Relaxed structures from a DFT study of Cu on In's site at the In core of the perfect 60° dislocation in InP (F-43m)

They can include metastable forms and reference structures, such as a clean host or a free molecule. Learned potentials proposed many of the starting structures, and made any amorphous part.

The defect in the dipole's cell (CuIn287P288), relaxed in r2SCAN:
576
Lattice="19.6787 -20.5315 -0.9592 23.5939 20.5315 0.4259 0 0 16.707" pbc="T T T"
P 25.775 -0.462 -0.322
In 28.121 0.453 -0.321
P 23.941 -3.842 -0.06
In 19.057 -2.968 -0.066
P 16.714 -3.871 0.039
In 26.354 -2.981 -0.045
P 21.713 -7.251 0.124
P 29.081 -7.2 0.138
In 24.118 -6.402 0.092
P 31.56 -3.614 0.079
P 21.505 -17.531 0.212
In 23.967 -16.655 0.204
P 24.131 -14.089 0.224
In 26.579 -13.258 0.229
P 26.637 -10.673 0.192
In 21.778 -9.81 0.2
In 29.073 -9.811 0.216
In 16.912 -6.407 0.207
In 31.509 -6.257 0.187
P 11.415 -0.623 0.236
In 16.803 -16.671 0.274
P 16.945 -14.118 0.337
In 19.343 -13.234 0.263
P 19.378 -10.678 0.261
In 14.63 -9.829 0.397
P 14.554 -7.302 0.409
In 34.14 -2.944 0.412
P 12.251 -10.686 0.534
In 12.058 -3.075 0.456
In 9.823 -6.607 0.643
P 42.11 -0.461 0.588
In 37.451 0.455 0.613
P 34.923 -0.429 0.657
P 7.408 -7.321 0.767
P 9.799 -4.12 0.803
P 37.986 2.97 0.772
In 5.348 -2.928 0.932
In 33.499 4.126 0.858
In 35.868 7.335 0.882
P 31.185 3.239 1.027
P 33.452 6.619 0.992
P 6.028 -0.442 1.141
In 1.297 0.47 1.108
In 31.013 10.695 1.107
In 8.564 0.389 1.164
Cu 30.873 1.131 1.218
P 9.209 2.901 1.194
In 28.661 7.362 1.189
P 28.616 9.887 1.214
In 11.794 3.606 1.277
In 26.473 3.871 1.349
P 11.771 6.252 1.255
P 26.317 6.42 1.303
In 14.187 7.204 1.319
P 14.206 9.82 1.256
P 21.484 9.814 1.341
In 16.641 10.67 1.323
In 23.883 10.692 1.307
P 16.719 13.257 1.325
P 23.946 13.25 1.345
In 26.339 14.156 1.298
P 16.86 2.957 1.444
P 19.116 6.391 1.382
In 21.521 7.251 1.369
In 19.165 14.092 1.367
P 19.387 16.658 1.435
P 26.535 16.705 1.394
In 21.847 17.546 1.438
P 14.923 -0.551 1.467
P 24.124 2.961 1.474
In 19.268 3.824 1.474
In 17.266 0.406 1.632
P 22.174 -0.457 1.729
P 29.511 -0.434 1.737
In 24.543 0.427 1.732
P 20.287 -3.844 2.042
In 22.67 -2.983 2.002
P 27.694 -3.802 2.073
In 15.501 -2.999 2.11
In 30.144 -2.901 2.112
P 25.373 -7.243 2.191
In 20.49 -6.394 2.206
In 27.795 -6.376 2.21
In 20.348 -16.655 2.305
P 20.517 -14.097 2.346
In 22.936 -13.228 2.312
P 22.988 -10.663 2.29
P 30.273 -10.729 2.317
In 25.411 -9.816 2.273
P 18.111 -7.269 2.296
P 32.724 -7.175 2.305
P 17.924 -17.568 2.351
In 15.805 -13.224 2.437
In 18.19 -9.815 2.354
P 15.806 -10.687 2.475
In 13.36 -6.47 2.512
In 35.192 -6.396 2.451
P 13.219 -3.95 2.522
P 35.371 -3.809 2.502
In 11.046 -9.899 2.64
In 37.889 -2.996 2.565
P 11.013 -7.393 2.713
P 38.514 -0.478 2.705
In 40.985 0.437 2.682
In 34.296 0.806 2.74
In 6.281 -6.434 2.874
In 8.769 -3.169 2.92
In 36.95 3.943 2.876
P 6.366 -3.9 3.001
P 34.505 3.263 3.006
P 37.005 6.465 2.962
In 29.965 3.994 3.131
In 32.244 7.379 3.103
P 2.43 -0.425 3.19
In 4.904 0.467 3.224
P 5.471 2.996 3.249
P 29.873 6.521 3.245
P 32.217 9.892 3.178
P 9.518 -0.727 3.284
In 7.984 3.797 3.277
P 8.1 6.382 3.281
In 10.566 7.182 3.331
In 13.002 10.734 3.33
In 27.441 10.735 3.311
In 13.557 0.26 3.431
P 13.138 2.842 3.389
P 27.678 2.996 3.436
P 15.451 6.368 3.425
In 25.118 7.276 3.393
P 17.859 9.811 3.418
P 25.067 9.829 3.388
In 20.28 10.665 3.43
P 27.476 13.272 3.374
In 22.775 14.112 3.441
In 15.556 3.781 3.5
In 22.906 3.841 3.544
P 22.737 6.397 3.46
In 17.874 7.233 3.461
P 20.358 13.232 3.451
P 22.999 16.671 3.518
In 25.421 17.592 3.494
P 20.524 2.97 3.58
In 28.178 0.484 3.703
P 18.547 -0.453 3.764
P 25.824 -0.451 3.833
In 20.921 0.426 3.779
P 23.943 -3.839 4.115
In 19.055 -2.97 4.109
In 26.354 -2.976 4.118
P 16.713 -3.874 4.216
P 21.714 -7.25 4.301
P 29.084 -7.198 4.315
In 24.12 -6.4 4.267
P 31.561 -3.599 4.275
P 21.506 -17.531 4.386
In 16.798 -16.673 4.446
In 23.968 -16.655 4.379
P 24.132 -14.088 4.4
In 26.58 -13.257 4.405
In 19.341 -13.234 4.439
P 19.378 -10.679 4.438
P 26.638 -10.671 4.368
In 21.778 -9.81 4.377
In 29.074 -9.809 4.393
In 16.908 -6.411 4.384
In 31.51 -6.246 4.373
P 11.415 -0.624 4.414
P 16.943 -14.12 4.515
In 14.623 -9.836 4.575
P 14.551 -7.309 4.586
In 12.058 -3.076 4.633
In 34.152 -2.907 4.571
P 12.243 -10.699 4.713
In 9.822 -6.608 4.819
P 42.117 -0.465 4.756
In 37.418 0.449 4.803
P 7.407 -7.324 4.943
P 34.871 -0.386 4.857
P 37.982 2.963 4.949
P 9.798 -4.121 4.98
In 5.348 -2.928 5.109
In 35.855 7.319 5.072
In 33.411 4.095 5.178
P 33.437 6.595 5.182
P 6.027 -0.443 5.317
In 8.563 0.389 5.341
In 1.301 0.47 5.279
P 31.078 3.187 5.268
In 28.666 7.348 5.336
In 31.013 10.692 5.281
P 9.209 2.901 5.37
P 11.772 6.253 5.432
P 14.206 9.821 5.434
P 28.619 9.874 5.38
In 11.794 3.606 5.455
In 26.473 3.865 5.515
P 26.319 6.414 5.475
In 14.187 7.205 5.497
In 21.521 7.25 5.546
P 21.484 9.813 5.518
In 16.641 10.67 5.501
In 23.883 10.691 5.483
P 23.946 13.25 5.522
P 16.719 13.257 5.502
In 19.166 14.091 5.541
In 26.339 14.156 5.475
P 14.922 -0.551 5.644
P 16.86 2.957 5.62
P 24.124 2.961 5.641
In 19.269 3.824 5.649
P 19.116 6.39 5.558
P 19.387 16.657 5.606
P 26.535 16.705 5.572
In 21.848 17.545 5.613
In 17.266 0.406 5.809
P 22.182 -0.456 5.896
P 29.323 -0.428 5.905
In 24.553 0.427 5.874
P 20.286 -3.843 6.218
P 27.681 -3.804 6.247
In 22.669 -2.983 6.177
In 15.501 -3 6.286
In 30.12 -2.894 6.304
In 31.381 0.888 6.276
In 25.411 -9.816 6.449
P 25.373 -7.242 6.368
In 20.49 -6.393 6.382
In 27.795 -6.38 6.386
P 17.924 -17.567 6.523
In 20.348 -16.655 6.479
P 20.518 -14.097 6.521
In 22.937 -13.228 6.488
P 22.989 -10.663 6.466
P 30.275 -10.727 6.495
In 18.19 -9.814 6.531
P 18.111 -7.268 6.472
P 32.727 -7.17 6.484
In 15.805 -13.223 6.616
In 35.193 -6.384 6.623
P 15.807 -10.687 6.652
In 13.361 -6.47 6.689
P 13.22 -3.951 6.699
P 35.371 -3.797 6.665
In 37.89 -2.998 6.739
In 11.047 -9.898 6.819
In 40.993 0.438 6.845
P 11.013 -7.392 6.89
P 38.53 -0.485 6.863
In 6.28 -6.436 7.05
In 8.768 -3.17 7.096
In 34.004 0.711 7.055
In 36.952 3.938 7.058
P 37.012 6.461 7.143
P 6.366 -3.901 7.178
P 34.563 3.179 7.204
In 32.252 7.392 7.29
P 2.428 -0.423 7.365
In 4.902 0.468 7.4
P 5.472 2.997 7.425
In 29.905 4.069 7.359
P 29.862 6.574 7.428
P 32.216 9.902 7.357
P 9.517 -0.728 7.461
In 7.985 3.798 7.453
P 8.101 6.383 7.458
In 10.567 7.184 7.507
In 13.003 10.738 7.509
In 27.445 10.725 7.482
P 27.477 13.265 7.549
In 13.557 0.26 7.608
P 13.138 2.842 7.566
P 27.645 3.008 7.631
P 15.452 6.368 7.602
P 22.74 6.395 7.635
In 17.875 7.233 7.638
In 25.12 7.275 7.567
P 17.859 9.811 7.594
P 25.068 9.828 7.563
In 20.28 10.666 7.607
P 20.357 13.234 7.627
In 22.774 14.113 7.618
In 15.557 3.781 7.677
In 22.908 3.838 7.718
P 22.997 16.671 7.694
In 25.419 17.594 7.67
P 20.525 2.969 7.755
P 18.552 -0.452 7.938
In 28.071 0.494 7.948
P 25.756 -0.473 8.016
In 20.929 0.426 7.95
P 23.935 -3.845 8.293
In 19.055 -2.97 8.286
In 26.347 -2.99 8.298
In 24.117 -6.405 8.444
P 16.713 -3.874 8.393
P 26.64 -10.669 8.545
P 21.712 -7.252 8.477
P 29.088 -7.191 8.492
In 31.514 -6.229 8.548
P 31.573 -3.573 8.451
P 21.509 -17.531 8.56
In 16.807 -16.673 8.625
In 23.969 -16.654 8.554
P 24.134 -14.087 8.576
In 26.581 -13.255 8.581
In 19.344 -13.234 8.616
P 19.378 -10.679 8.614
In 21.777 -9.811 8.553
In 29.076 -9.805 8.57
In 16.908 -6.411 8.56
P 11.415 -0.624 8.591
P 16.948 -14.12 8.691
In 14.623 -9.837 8.752
P 14.551 -7.309 8.763
In 12.058 -3.076 8.809
In 34.191 -2.896 8.76
P 12.244 -10.701 8.89
P 42.113 -0.46 8.93
In 9.823 -6.608 8.997
P 35.009 -0.423 9.047
In 37.466 0.443 8.973
P 7.407 -7.322 9.121
P 38.002 2.962 9.125
P 9.799 -4.12 9.156
In 35.854 7.316 9.248
In 5.346 -2.927 9.284
In 33.438 4.082 9.311
P 31.08 3.206 9.436
P 33.438 6.586 9.36
P 6.025 -0.441 9.494
In 8.562 0.39 9.517
In 1.298 0.47 9.456
P 9.208 2.902 9.547
In 28.657 7.36 9.534
In 31.011 10.695 9.462
In 11.794 3.607 9.631
P 11.772 6.254 9.609
P 14.207 9.822 9.611
P 28.615 9.884 9.563
In 26.338 14.157 9.647
In 26.451 3.877 9.715
P 19.118 6.39 9.734
P 26.312 6.423 9.658
In 14.188 7.206 9.674
In 21.523 7.249 9.721
P 21.484 9.813 9.694
In 16.641 10.674 9.676
In 23.883 10.69 9.658
P 23.946 13.25 9.698
P 16.718 13.262 9.675
In 19.165 14.094 9.718
P 26.533 16.707 9.747
P 14.925 -0.55 9.82
P 16.863 2.956 9.796
P 24.111 2.96 9.826
In 19.272 3.823 9.827
P 19.387 16.66 9.784
In 21.847 17.548 9.789
In 17.27 0.406 9.984
P 22.167 -0.46 10.08
P 29.317 -0.417 10.08
In 24.532 0.428 10.074
In 31.417 0.867 10.348
P 20.284 -3.845 10.395
P 27.679 -3.803 10.425
In 22.666 -2.986 10.356
P 25.373 -7.242 10.545
In 15.502 -2.999 10.463
In 30.117 -2.889 10.473
P 22.99 -10.662 10.643
In 25.412 -9.815 10.626
P 18.11 -7.269 10.649
In 20.489 -6.395 10.559
In 27.796 -6.379 10.563
P 17.94 -17.568 10.698
In 20.357 -16.654 10.656
P 20.522 -14.096 10.698
In 22.94 -13.227 10.665
P 30.275 -10.726 10.671
In 18.19 -9.815 10.707
P 32.726 -7.166 10.659
In 15.805 -13.226 10.79
P 15.807 -10.689 10.828
In 35.195 -6.39 10.805
In 13.361 -6.469 10.865
P 13.22 -3.95 10.876
P 35.381 -3.809 10.857
In 37.896 -2.993 10.919
In 11.047 -9.898 10.995
In 41.004 0.437 11.033
P 11.014 -7.391 11.066
P 38.554 -0.485 11.053
In 6.279 -6.43 11.226
In 34.03 0.684 11.162
In 36.944 3.93 11.224
In 8.769 -3.167 11.272
P 37.012 6.455 11.317
P 6.366 -3.897 11.354
P 34.556 3.164 11.363
P 2.424 -0.422 11.543
In 32.252 7.387 11.465
P 32.216 9.898 11.534
P 9.518 -0.726 11.636
In 4.9 0.468 11.577
P 5.469 2.997 11.603
In 7.984 3.799 11.63
In 29.915 4.05 11.555
P 8.1 6.384 11.634
P 29.865 6.562 11.608
P 13.139 2.843 11.742
In 10.567 7.185 11.684
P 25.066 9.83 11.742
In 13.002 10.74 11.684
In 27.437 10.74 11.658
P 27.474 13.276 11.725
In 13.558 0.261 11.784
P 27.645 3.012 11.813
P 15.454 6.368 11.777
P 22.736 6.396 11.815
In 17.876 7.234 11.813
In 25.115 7.278 11.752
P 17.86 9.813 11.769
In 20.28 10.667 11.783
P 20.357 13.235 11.804
In 22.774 14.115 11.794
In 25.419 17.593 11.847
P 20.525 2.969 11.936
In 15.558 3.781 11.853
In 22.907 3.84 11.907
P 22.995 16.674 11.872
P 18.549 -0.453 12.118
In 20.924 0.426 12.135
In 28.092 0.505 12.145
P 25.771 -0.465 12.197
P 23.936 -3.843 12.47
In 19.055 -2.97 12.464
In 26.346 -2.984 12.479
In 24.118 -6.403 12.622
P 16.713 -3.874 12.57
P 31.568 -3.574 12.622
P 21.508 -17.53 12.742
In 23.968 -16.654 12.734
P 26.64 -10.669 12.722
In 21.779 -9.81 12.729
In 29.076 -9.805 12.747
P 21.713 -7.251 12.654
P 29.087 -7.192 12.668
In 16.908 -6.411 12.737
In 31.512 -6.23 12.723
In 16.817 -16.672 12.793
P 24.133 -14.087 12.754
In 26.581 -13.256 12.759
In 19.346 -13.233 12.791
P 19.379 -10.678 12.79
P 11.415 -0.621 12.766
P 16.951 -14.119 12.865
In 14.623 -9.837 12.927
P 14.551 -7.309 12.939
In 34.181 -2.894 12.935
In 12.059 -3.074 12.986
P 12.244 -10.702 13.065
P 42.117 -0.462 13.12
In 37.447 0.442 13.14
In 9.823 -6.605 13.172
P 34.977 -0.413 13.213
P 7.407 -7.316 13.296
P 9.799 -4.118 13.332
P 38.015 2.957 13.287
In 35.853 7.314 13.417
In 5.347 -2.927 13.462
In 33.429 4.069 13.464
P 33.439 6.577 13.533
In 1.301 0.471 13.639
P 31.081 3.186 13.63
In 31.011 10.701 13.635
P 6.025 -0.441 13.671
In 8.562 0.389 13.694
P 9.208 2.901 13.723
In 28.648 7.377 13.697
P 28.612 9.898 13.733
In 11.794 3.606 13.807
P 11.772 6.253 13.785
P 26.313 6.418 13.836
In 14.188 7.204 13.849
P 14.208 9.82 13.784
In 23.882 10.694 13.837
In 26.339 14.157 13.829
In 26.471 3.869 13.917
P 19.117 6.391 13.912
In 21.522 7.251 13.902
P 21.484 9.815 13.871
In 16.642 10.671 13.854
P 16.72 13.258 13.856
P 23.945 13.252 13.875
In 19.166 14.094 13.896
P 26.533 16.707 13.925
P 14.924 -0.55 13.997
P 16.861 2.957 13.974
P 24.122 2.963 14.008
In 19.269 3.825 14.005
P 19.387 16.659 13.966
In 21.847 17.548 13.97
In 17.267 0.407 14.163
P 22.176 -0.456 14.259
P 29.312 -0.415 14.275
In 24.545 0.431 14.258
In 22.67 -2.983 14.535
P 20.287 -3.842 14.572
P 27.679 -3.802 14.602
In 15.502 -2.998 14.64
In 30.115 -2.883 14.644
P 25.372 -7.242 14.722
In 20.491 -6.392 14.736
In 27.794 -6.379 14.739
In 20.349 -16.655 14.836
In 22.937 -13.228 14.843
P 22.989 -10.663 14.82
P 30.274 -10.728 14.847
In 25.411 -9.816 14.803
P 18.112 -7.267 14.825
P 32.728 -7.176 14.829
In 31.353 0.911 14.753
P 17.925 -17.565 14.882
P 20.519 -14.097 14.876
In 18.193 -9.812 14.883
In 15.811 -13.219 14.963
P 15.81 -10.684 15.003
In 13.363 -6.467 15.041
In 35.193 -6.391 14.981
P 35.371 -3.805 15.036
P 13.221 -3.948 15.052
In 37.888 -2.998 15.1
In 11.05 -9.892 15.168
P 11.016 -7.386 15.242
P 38.528 -0.484 15.231
In 40.992 0.439 15.213
In 34.016 0.708 15.316
In 6.28 -6.433 15.404
In 8.769 -3.169 15.45
In 36.981 3.943 15.379
P 6.366 -3.899 15.531
P 34.601 3.168 15.501
P 37.019 6.465 15.489
In 32.251 7.402 15.627
P 2.428 -0.423 15.724
In 29.928 4.109 15.727
P 32.219 9.912 15.706
P 9.518 -0.727 15.813
In 4.902 0.467 15.756
P 5.471 2.996 15.781
In 7.984 3.798 15.808
P 8.1 6.382 15.812
P 29.856 6.61 15.775
In 27.442 10.732 15.842
P 13.138 2.842 15.918
In 10.567 7.183 15.861
In 25.119 7.281 15.928
P 17.859 9.811 15.948
P 25.066 9.832 15.919
In 13.003 10.733 15.857
P 27.476 13.27 15.904
In 13.557 0.26 15.961
P 27.685 2.986 15.994
In 15.556 3.781 16.03
P 15.452 6.368 15.954
P 22.739 6.396 15.992
In 17.874 7.233 15.991
In 20.28 10.667 15.961
P 20.357 13.234 15.982
In 22.775 14.114 15.972
P 22.998 16.672 16.05
In 25.42 17.593 16.025
P 20.524 2.97 16.112
In 22.906 3.84 16.083
P 18.55 -0.451 16.294
In 20.926 0.428 16.311
